DFT results

Compound	Space group	Theory	Formation energy per atom [eV per atom]
Ag2Zn3	I4/mmm, no. 139	r²SCAN	0.0